Compound	Symmetry	Case	Functional	Remark	Result
bare Ir(111)	-	ordered monolayer of the carboxylic acid C3H6O2 (R-COOH → RCOO* + ½ H2, R = ethyl)	BEEF-vdW on rev-vdW-DF2 geometries	not checked against measurements; a thicker slab probably binds a little more strongly; a small difference, which magnifies errors	ΔE per added molecule (3.93 → 4.49 molecules/nm², ΔE < 0 favorable) -0.7 eV; ΔE per added molecule (4.49 → 5.24 molecules/nm², ΔE < 0 favorable) -0.2 eV
NO on P's site in free-standing monolayer phosphorene	-	-	HSE06	such sites, shapes and spins missed their lab check	total spin magnetisation (q = 0) 0.0 μ_B; total spin magnetisation (q = -1) 1 μ_B
OH-covered a-SiO2 with 4.1 OH sites per nm²	-	reaction (O)2Si(OEt)2* + H2O → (O)2Si(OH)(OEt)* + EtOH (co-reactant's ligand exchange; following O-H* + Si(OEt)4 → O-Si(OEt)3* + EtOH and then O-H* + O-Si(OEt)3* → (O)2Si(OEt)2* + EtOH; the grafted Si is bonded to two O of the surface), computational cell spanning 1.45 nm^2	transition-state theory on RPBE//r2SCAN+rVV10	r2SCAN+rVV10 missed its lab check on barriers; one patch of a glass that a learned potential made	log_10 r for barrier crossing from the gas phase (r in s⁻¹ per unoccupied site, p = 1 Torr, T = 100 °C) -19.8; log_10 r for barrier crossing from the gas phase (r in s⁻¹ per unoccupied site, p = 1 Torr, T = 200 °C) -15.5; log_10 r for barrier crossing from the gas phase (r in s⁻¹ per unoccupied site, p = 1 Torr, T = 300 °C) -12.7; log_10 r for barrier crossing from the gas phase (r in s⁻¹ per unoccupied site, p = 1 Torr, T = 400 °C) -10.7
Si	-	complex formed by a substitutional Ge atom and a substitutional Se atom (Ge_Si–Se_Si), overall spin moment 0 μB when the defect charge is +2, 1 μB when it is +1	HISS	such values missed their lab check	vertical emission energy for radiative capture of an electron by the defect in charge state +2 0.57 eV; E_opt (vertical), electron photoionization to the conduction band from charge +1 0.64 eV; vertical emission energy for radiative hole capture at charge state +1 0.78 eV; vertical optical ionization energy, hole to the valence band, initial charge state +2 0.85 eV
monoclinic HfO2	P21/c	Sr on Hf's site next to interstitial Cu, charge 0, spin 1/2, about C1 symmetry, nucleus: Sr with 7 O at 2.27 to 2.48 Å, part of the defect, 3.04 Å from the atom with the most spin	r2SCAN on HSE06 geometries	the isotropic part lacks core polarization	isotropic ⁸⁷Sr hyperfine coupling constant 1.10 MHz; ⁸⁷Sr anisotropic hyperfine coupling b (A∥ = a + 2b) 0.03 MHz
corundum (Al2O3)	-	substitutional Pt impurity at the Al site (Pt_Al), overall spin moment 1 μB when the defect charge is +2, 0 μB when it is +1	HSE06	-	mass-weighted lattice relaxation ΔQ between the +2 and +1 charge states 1.09 amu^½ Å; ΔR_max between charge states +2 and +1 0.13 Å
wurtzite ZnO	P63mc	Na on Zn's site next to Na on Zn's site, in its lowest form at each charge	DD-r2SCAN	the pair may not be bound; not checked against measurements	lowest eigenvalue of the elastic dipole tensor in charge state -2, with the Fermi level at the VBM (positive for lattice expansion) 8.1 eV; middle of the three eigenvalues of the elastic dipole P, charge state q = -2, Fermi level pinned at the VBM, P > 0 for expansion 10.3 eV; highest principal component of the elastic dipole tensor, P_max (charge state -2, Fermi level at the valence band maximum, positive for expansion of the host) 10.3 eV
Si40O40N18C10H14 model of amorphous SiOCN with 11 at.% hydrogen	-	reaction Si-O + H2S → Si-SH + H-O of one molecule with one Si-O bond, single representative site, bond length 1.66 Å, bond angle 120° at the leaving O, nearest neighbors 2 O, 1 N and 1 C for the attacked Si and 2 Si for the leaving O	PBE0-D3(BJ) on r2SCAN+rVV10 geometries	the glass is a bond-switching model	calculated electronic gap of the cell at k = 0 before the gas molecule enters 6.04 eV; calculated reactant-state energy gap of the cell at the Gamma point (molecule alongside) 6.08 eV